Computed values

BiOF (bismuthyl fluoride) (Pnma); r2SCAN+rVV10; field gradient Vzz (Bi) 39.0 ×10²¹ V/m²; field gradient's asymmetry (Bi) 0.84; quadrupole coupling size (Bi) 398 MHz; highest NQR line (Bi) 62.4 MHz; field gradient Vzz (O) -4.08 ×10²¹ V/m²; field gradient's asymmetry (O) 0.03
Ba2SrBi2 (Ibam); HSE06; calculated band gap 0.79 eV
ZrSeS (P21/m); HSE06; calculated band gap 1.29 eV; vs measured: ZrSeS (P-3m1): band gap 1.46 eV (single crystal, n-type, approximate)
CsSr2TaO5 (Immm); r2SCAN; electrons per atom (filled shells, Cs 5p) 5.9; band centre from the valence band top (filled shells, Cs 5p) -7.02 eV; electrons per atom (filled shells, Ta 5d) 2.4; band centre from the valence band top (filled shells, Ta 5d) -3.11 eV; electrons per atom (filled shells, O 2p) 5.1; band centre from the valence band top (filled shells, O 2p) -1.62 eV
Fe4Ir15Pd (P4/mmm); r2SCAN; nearest neighbours (Fe–Ir) 2.66 Å; nearest neighbours (Ir–Ir) 2.68 Å; nearest neighbours (Ir–Pd) 2.70 Å
YBi15O24 (Pm); r2SCAN; field gradient Vzz (Y) 12.7 ×10²¹ V/m²; field gradient's asymmetry (Y) 0.12
C22H20N2O8 (P-1); r2SCAN+rVV10; elastic constant (C45) 2.9 GPa; elastic constant (C46) 0.9 GPa; elastic constant (C56) -1.7 GPa
RbCoOSe (P21); r2SCAN+rVV10; nearest neighbours (Co–O) 1.91 Å; nearest neighbours (Co–Se) 2.43 Å; nearest neighbours (Se–Se) 2.53 Å; nearest neighbours (Rb–O) 2.76 Å; nearest neighbours (Rb–Se) 3.38 Å
Ce2Br3Cl2 (C2/m); r2SCAN+U; magnetic moment 0.00 μB per atom
Rb3Ag2PdBr9 (P-3m1); r2SCAN+rVV10; absorption of a small sphere in water (400 to 700 nm) 28 μm²/μm³; absorption of a small sphere in water (700 to 1350 nm) 21 μm²/μm³
Na6HfF12 (P-1); r2SCAN; magnetic moment 0.00 μB per atom
Pd7InBi2Te2 (I4/mmm); r2SCAN; volume 21.2 Å³ per atom